Calculated properties

Calculations on a freestanding (100)-oriented rutile GeO2 (P42/mnm) film 6 cation layers thick (2×2 slab model with a 51 Å² cross section, 5 H2O added to each of its two faces) with r2SCAN+rVV10 (remark: not checked against measurements) yield a (d_1,2 − d_bulk)/d_bulk for cation planes numbered from the surface (mean over both sides of the slab) of 0.5 %, a (d_2,3 − d_bulk)/d_bulk for cation planes numbered from the surface (mean over both sides of the slab) of -0.1 % and a (d_3,4 − d_bulk)/d_bulk for cation planes numbered from the surface (mean over both sides of the slab) of -0.1 %.
With r2SCAN+rVV10, we obtain for a freestanding (101)-oriented rutile TiO2 (P42/mnm) film 6 cation layers thick (each face: 1 O sites substituted by 2 Cl per site, 2×1 cell, 50 Å²) (remark: not checked against measurements) a (d_1,2 − d_bulk)/d_bulk for cation planes numbered from the surface (mean over both sides of the slab) of -1.0 %, a (d_2,3 − d_bulk)/d_bulk for cation planes numbered from the surface (mean over both sides of the slab) of 1.1 % and a (d_3,4 − d_bulk)/d_bulk for cation planes numbered from the surface (mean over both sides of the slab) of -0.3 %.
With r2SCAN+rVV10, we obtain for an unsupported 8-cation-layer ZrO2 (101) slab cleaved from the monoclinic P21/c phase (after adsorption of 3 H2O per 42 Å² on each of the two surfaces) (remark: not checked against measurements) a (d_1,2 − d_bulk)/d_bulk for cation planes numbered from the surface (mean over both sides of the slab) of -5.1 %, a (d_2,3 − d_bulk)/d_bulk for cation planes numbered from the surface (mean over both sides of the slab) of 3.4 %, a (d_3,4 − d_bulk)/d_bulk for cation planes numbered from the surface (mean over both sides of the slab) of -0.3 % and a (d_4,5 − d_bulk)/d_bulk for cation planes numbered from the surface (mean over both sides of the slab) of 1.6 %.
Calculations on an unsupported 5-cation-layer HfO2 (-111) slab cleaved from the monoclinic P21/c phase (4 O replaced by NH on each surface per 44 Å² cell) with r2SCAN+rVV10 (remark: not checked against measurements) yield a (d_1,2 − d_bulk)/d_bulk for cation planes numbered from the surface (mean over both sides of the slab) of -0.6 % and a (d_2,3 − d_bulk)/d_bulk for cation planes numbered from the surface (mean over both sides of the slab) of 0.3 %.
Calculations on a Pca2_1 Hf0.5Zr0.5O2 (010) slab in vacuum (6 cation layers) (polar c axis, layer-by-layer Hf/Zr ordering, 1 adsorbed HF per face per 27 Å² surface unit cell) with r2SCAN+rVV10 (remark: not checked against measurements) yield a (d_1,2 − d_bulk)/d_bulk for cation planes numbered from the surface (mean over both sides of the slab) of -1.5 % and a (d_3,4 − d_bulk)/d_bulk for cation planes numbered from the surface (mean over both sides of the slab) of -0.6 %.
With r2SCAN+rVV10, we obtain for a free-standing rock-salt (Fm-3m) AlN(100) slab with 8 cation layers (2×2 slab model with a 32 Å² cross section, 3 H2O added to each of its two faces) (remark: not checked against measurements; it may have no barrier to the lower form; only metastable) a (d_1,2 − d_bulk)/d_bulk for cation planes numbered from the surface (mean over both sides of the slab) of 4.0 %, a (d_2,3 − d_bulk)/d_bulk for cation planes numbered from the surface (mean over both sides of the slab) of -0.3 %, a (d_3,4 − d_bulk)/d_bulk for cation planes numbered from the surface (mean over both sides of the slab) of 0.1 % and a (d_4,5 − d_bulk)/d_bulk for cation planes numbered from the surface (mean over both sides of the slab) of 0.0 %.